## MgNi6Si4 in R-3m, rhombohedral
r2SCAN results
calculated band gap: 0.00 eV

## Nd2W3O12 in Pbcn, orthorhombic
HSE06 results
remark: 4f levels left out
calculated band gap: 6.12 eV

## Ti2Sn3O10 in P-42_1m, tetragonal
HSE06 results
calculated band gap: 3.46 eV

## Gd3Ga5O12 in Ia-3d
HSE06 results
calculated band gap: 5.17 eV
measured: band gap = 5.7 eV (garnet, 298 K)

## CdAl2O4 in R-3, rhombohedral
HSE06 results
calculated band gap: 4.49 eV

## beta-CaB4O7
HSE06 results
calculated band gap: 8.54 eV

## Sc18Mo2O30(SO6) in P-3, trigonal
r²SCANh results
calculated band gap: 3.31 eV

## trirutile CrTa2O6 in P4_2/mnm, tetragonal
HSE06 results
calculated band gap: 1.02 eV